Calculated properties

| formula | case | method | remark | molecular adsorption energy (negative if bound) [eV] |
|---|---|---|---|---|
| a-SiO2 with a surface OH coverage of 4.1 per nm² | tricarbonyl(trimethylenemethane)ruthenium adsorbed on a full inhibitor layer of pivalic acid (bound by tBuCOOH + OH* → C5H9O2* + H2O; 2.8 per nm²), 1.45 nm² periodic slab model | ωB97M-V//r²SCAN+rVV10 | not checked against measurements; one patch of a glass that a learned potential made; the slab has a lower form | -0.73 |